| Compound | Case | Method | Remark | Core-level Mo 3d5/2 binding energy (from the Fermi level, calibrated to one measured line) [eV] | Core-level Mo 3d5/2 binding-energy shift (relative to the substrate's own line) [eV] |
|---|---|---|---|---|---|
| bare Mo(110) | surface Mo atom (bonded to 10 Mo, and to Hf of the adsorbate; 0.1 Å below the adsorbate-free surface's top heavy atom) beside intact adsorbed Hf(OMe)4, coverage 0.89 per nm² | RPBE ΔSCF on r2SCAN+rVV10 geometries | its lab check passed, but had no case like this | 227.41 | -0.49 |